First-principles data

When the 193Ir Mössbauer spectrum of Sr2IrGa3 in P63/mmc is calculated with DFT (r2SCAN), the Mössbauer quadrupole splitting of iridium is -1.32 mm/s, the Vzz at the Ir nucleus is -8.58 ×10²¹ V/m² and the iridium electric field gradient (EFG) asymmetry parameter is 0.00.

We ran DFT (r2SCAN) on the 197Au Mössbauer parameters of Au2RhIn in P4/mmm, tetragonal and found that its Mössbauer quadrupole splitting of gold is 1.78 mm/s, its Vzz at the Au nucleus is 14.8 ×10²¹ V/m² and its gold electric field gradient (EFG) asymmetry parameter is 0.92.